1. ferroelectric lithium metaniobate in R3c, #161, H_i defect: DFT-HSE06 (remark: a lower state may be missing; not checked against measurements) emission width at 300 K (hole capture at charge 0) 0.69 eV
2. 4H-SiC in P63mc, Ag on Si's site, on the 2b site with 4 C neighbours at a mean 1.89 Å: DD-RSH-CAM emission width at 300 K (electron capture at charge 0) 0.35 eV
3. α-trisilicon tetranitride in P31c, #159, Ta_Si defect, 6c Wyckoff site, 4 N neighbors, mean distance 1.74 Å: DFT-HSE06 (remark: this method missed its lab check on levels) emission width at 300 K (hole capture at charge 0) 0.65 eV
4. polar orthorhombic hafnium(IV) oxide in Pca2_1, #29, Cu_Hf defect: DFT-HSE06 (remark: this method missed its lab check on levels) emission width at 300 K (hole capture at charge -3) 0.77 eV